DFT results

HSE run on Mg2YPd4Al (R-3m, No. 166), (11-20) surface, 6.8 Å slab finished: theoretical band gap = 0.00 eV
r2SCAN+SOC run on TaNbC2 (I41/amd), (001) surface, 6.7 Å film finished: density of states within about 0.2 eV of the Fermi level = 0.340 states/eV per atom